Calculated properties

When Vac_{As}–Vac_{Ga} in zinc-blende GaAs [F4̄3m, cubic] (charge +1, spin 1/2, about Cs symmetry) is calculated with PBEsol on HSE06 geometries (remark: sensitive to the k-mesh), the sum of As atomic spin populations is 0.82 electrons and the sum of Ga atomic spin populations is 0.17 electrons.
We ran hybrid DFT (HSE06) on As_{Si}–Hᵢ in α-quartz SiO₂ (charge +1, spin 1/2, about C1 symmetry) (remark: this charge is never the stable one) and found that its sum of As atomic spin populations is 0.40 electrons, its sum of H atomic spin populations is 0.01 electrons, its sum of O atomic spin populations is 0.58 electrons and its sum of Si atomic spin populations is 0.01 electrons.